Calculated properties

perovskite GdScO3, (001) film at -3% biaxial strain, space group P21/m, pseudocubic axes a ≤ b by GGA-PBEsol (remark: the same calculation in PBEsol on the r2SCAN+rVV10 structure missed its lab check) → optical permittivity along a 4.97, optical permittivity along b 4.68, optical permittivity along c 4.96
gas-phase dissociation TaO(OMe)3⁻ → Ta(OMe)3⁻ + O by ωB97M-V//ωB97X-D3(BJ) (remark: not checked against measurements; the ion is at best metastable) → dissociation energy at 0 K 7.94 eV
amorphous form of InGaZnO4, O atom (bonded to 2 In, 1 Ga and 1 Zn; 3.65 Å from the defect) at an O vacancy holding one H (charge -1; as H on metal; the missing O was bonded to 1 In and 2 Ga; nearest metals Ga at 1.5 Å, Zn at 1.6 Å, Zn at 2.3 Å, Ga at 2.5 Å and Ga at 3.0 Å) by LAK on r²SCAN geometries (remark: such values missed their lab check; a learned potential made the glass; metals trap two of the electrons, and in HSE06 such forms are almost never as stable as charge +1) → quadrupole coupling C_Q of ¹⁷O -1.19 MHz
bare Ru(0001), reaction Hf(OtBu)4 → Hf(OtBu)3* + OtBu* (Hf(OtBu)4 = tetrakis(tert-butoxo)hafnium) at a full inhibitor layer of pyridine (bound by pyridine → pyridine*; 2.5 per nm²), 1.57 nm² cell by r²SCAN+rVV10 (remark: the inhibitors move aside, over an unknown barrier) → Bader charge of the reacting Ru atom at the transition state 0.19 e, Bader charge of the reacting Hf atom at the transition state 2.60 e, Bader charge of the reacting O atom at the transition state -1.13 e
elementary step Al(CH3CH(CH2)CH3)(acac)_ad → Al(acac)_ad + CH3CH(CH2)CH3_ad on the Al/Sc-terminated (111) face of Al3Sc, acac: acetylacetonate by harmonic transition-state theory on optB88-vdW//rev-vdW-DF2 (remark: the same calculation in rev-vdW-DF2 missed its lab check on barriers) → log10 of the forward rate constant in s⁻¹ (200 °C) 0.9, log10 of the forward rate constant in s⁻¹ (300 °C) 3.1, log10 of the forward rate constant in s⁻¹ (400 °C) 4.7, log10 of the backward rate constant in s⁻¹ (300 °C, per site at unit coverages) 7.5
the gas-phase reaction Mg(iPr-fmd)2 → Mg(iPr-fmd) + iPr-fmd, iPr-fmd: N,N'-diisopropylformamidinato by a collision-limit estimate on r²SCAN-D4//PBE0-D3(BJ) (remark: not checked against measurements) → log10 of an upper bound on the high-pressure rate constant in s⁻¹ (200 °C) -25.3, log10 of an upper bound on the high-pressure rate constant in s⁻¹ (300 °C) -17.1, log10 of an upper bound on the high-pressure rate constant in s⁻¹ (400 °C) -11.4
clean TiN(100), tricarbonyl(trimethylenemethane)ruthenium adsorbed on a full inhibitor layer of acetic acid (bound by AcOH → C2H3O2* + ½ H2; 5.6 per nm²), simulation cell cross-section 1.78 nm² by r²SCAN+rVV10 (remark: not checked against measurements) → molecular adsorption energy (negative if bound) -0.49 eV
gaseous LaCl2, name: lanthanum dichloride by ωB97M-V//ωB97X-D3(BJ) → change in the cation's energy on relaxing from the neutral's geometry -0.10 eV, change in the anion's energy on relaxing from the neutral's geometry -0.08 eV